First-principles data

r2SCAN+U+rVV10 predicts that Cl8 Cu2 K1 Mn1 (No. 2) has a hole eff. mass (6° from [101]) of 1.4 m_e, a hole eff. mass (20° from [1−1−1]) of 10 m_e and a hole eff. mass (25° from [11−1]) of 29 m_e.
r2SCAN+rVV10 predicts that AlCrSe3 (Cmc21) has a mean atomic volume of 22.4 Å³/atom.
r2SCAN shifted to the HSE06 gap predicts that F1 Hf1 K1 S2 (No. 11) has a refractive index n (λ → ∞) of 2.13, an electronic contribution to the dielectric constant of 4.55, a 589 nm refractive index of 2.26, an optical anisotropy Δn in the long-wavelength limit of 0.413, a birefringence (λ = 589 nm) of 0.565 and an energy at which direct absorption first reaches 1 per micrometre of 3.10 eV.
r²SCAN predicts that Al8 Cr4 Tb1 (No. 139) has a shear modulus G of 86.4 GPa, an elastic modulus of 200 GPa, a Poisson ratio (ν) of 0.16, a crystallographic density Dx of 4.59 g/cm^3, a K of 97.6 GPa and a universal elastic anisotropy index of 0.07.
r²SCAN gives Ag1 Au3 Mg4 Sr2 (No. 115) a formation energy from the elements of -0.52 eV/atom.
r²SCAN predicts that La2PdSi2 (C2/m) has an elastic constant C11 of 122 GPa, an elastic constant C12 of 53.1 GPa, an elastic constant C13 of 49.9 GPa, an elastic constant C22 of 129 GPa, an elastic constant C23 of 52.3 GPa and an elastic constant C33 of 117 GPa.
r2SCAN+rVV10 predicts that Y5Zn2Te2 (Cmce) has a total magnetic moment per atom of 0.10 μB/atom.
r²SCAN predicts that In1 Pt9 Y2 (No. 123) has an indium electric field gradient (Vzz) of -0.75 ×10²¹ V/m², a quadrupole asymmetry parameter for indium of 0.00, an abs(CQ) for In of 14.0 MHz and a highest NQR transition frequency for In of 2.34 MHz.
r2SCAN + spin-orbit coupling predicts that Fe1 Ge4 Zn1 (No. 140) has a magnetocrystalline anisotropy constant of 0.15 MJ/m³ and a magnetic anisotropy ΔE of 0.085 meV per magnetic atom.
r²SCAN predicts that Ba3 In2 Sn9 (No. 71) has a bandwidth of hyperbolic dispersion of 0.00 eV and an average interband dielectric loss factor ε″ over the 800–2500 nm band of 51.
r2SCAN+rVV10 gives C₈H₅FeNO₂S (No. 11) a convex hull distance ΔE_hull of 332 meV per atom, a cohesive energy per atom of 5.24 eV/atom and a crystallographic density Dx of 1.84 g/cm^3.
r2SCAN+rVV10 gives Ag1 Cl6 Pb2 (No. 136) a L* of 37, a CIE a* of -1, a CIELAB yellow-blue coordinate b* of -1 and a chroma C* of 1.